Simulation summary

| Formula | Symmetry | System | Theory | Result |
|---|---|---|---|---|
| Rb₂Au₅In₈ | P3̄m1, no. 164 | spin-orbit: if heavy | the Boltzmann equation for a metal (on r²SCAN's electron-phonon coupling, with PBEsol's spin-orbit correction) | intrinsic (phonon-limited) resistivity ρ_e-ph at T = 300 K (r²SCAN plus SOC correction, if any) 32.34 μΩ·cm; intrinsic (phonon-limited) resistivity along the easy transport direction at 300 K 21.66 μΩ·cm; maximum-to-minimum directional resistivity ratio 109.62; r2SCAN electron mean free path at 300 K, including any spin-orbit correction 9.7 nm; Drude relaxation time at 300 K (r2SCAN, with any spin-orbit correction) 11.5 fs; r2SCAN resistivity of a square wire of width 8 nm at 300 K, including any spin-orbit correction 37.2 μΩ·cm |
| Zr₃N₂ | R3̄m, no. 166 | spin-orbit: if heavy | phonons alone in r²SCAN, at 300 K | intrinsic (phonon-limited) resistivity ρ_e-ph at T = 300 K (r²SCAN plus SOC correction, if any) 58.56 μΩ·cm; r2SCAN electron mean free path at 300 K, including any spin-orbit correction 4.5 nm |